Computed values

Compound & Space group & Method & Lowest plasmon resonance energy (max-conductivity or avg. polarization) [eV] \\
\hline
Hf2 Mg1 N4 Y1 & Imma & r2SCAN, for the best-conducting or the mean polarisation & 1.91 \\